Within RPBE//rev-vdW-DF2, SiH2N(CH3)2(a) → SiHN(CH3)2(a) + H(a) on CoSi(100)-Co/Si is found to have an activation energy (E_a) relative to the adsorbed reactant state of 0.33 eV.

Within r2SCAN+rVV10//rev-vdW-DF2, BHCl2(ads) → BCl2(ads) + H(ads) on the W(110) surface (remark: the same calculation in rev-vdW-DF2 missed its lab check) is found to have an activation energy (E_a) relative to the adsorbed reactant state of 0.47 eV and an E_TS relative to the gas-phase reactant of -2.32 eV.

the reaction SiCl* → Cl* + Si* on Co(0001) was studied in optB88-vdW//rev-vdW-DF2 (remark: the same calculation in rev-vdW-DF2 missed its lab check), where its activation energy (E_a) relative to the adsorbed reactant state equals 0.47 eV.

Within r2SCAN+rVV10//rev-vdW-DF2, *C2H4 → *CH2CH + *H on TaSi2(10-12) (Si-terminated) (remark: the same calculation in rev-vdW-DF2 missed its lab check) is found to have an activation energy (E_a) relative to the adsorbed reactant state of 0.82 eV and an E_TS relative to the gas-phase reactant of -0.46 eV.